ferroelectric orthorhombic HfO2, (Zr_Hf–V_O) defect complex, charge -1, spin 1/2, on the O site with 4 Hf at a mean 2.18 Å, about C1 symmetry, nucleus: Hf with 6 O at 2.05 to 2.22 Å, 3.22 Å from the atom with the most spin | DD-PBE0 on HSE06 geometries (remark: hardly checked against measurements for such a metal; the electron may be partly the host's own; the orbital term is left out, and may be large; the isotropic part lacks core polarization) | ¹⁷⁷Hf Fermi contact hyperfine interaction: 3.03 MHz | ¹⁷⁷Hf anisotropic hyperfine parameter b (A∥ = a + 2b): 4.53 MHz